First-principles data

RPBE//rev-vdW-DF2 gives H transfer to the surface, Mo((CH₃)₃CN)2(N(CH₃)₂)2* → Mo(CH₃C(CH₂)(CH₃)N)((CH₃)₃CN)(N(CH₃)₂)2* + H*, on the (321) surface of molybdenum carrying 9.0 preadsorbed NH per nm² (1.67 nm² cell) (remark: the barrier may be far too high, as the path may not begin at the reactant's lowest pose; the search may have missed a lower arrangement of the layer; any barrier to entering the layer is left out) a transition-state energy referenced to the vapour-phase reactant of 2.42 eV.
rev-vdW-DF2 gives HCOOH* → HCOO* + H* on Ru(10-15) precovered with 8.9 CO/nm² (1.35 nm² cell) (remark: this method missed its lab check on clean surfaces' barriers; the search may have missed a lower arrangement of the layer; any barrier to entering the layer is left out) a transition-state energy referenced to the vapour-phase reactant of -0.38 eV.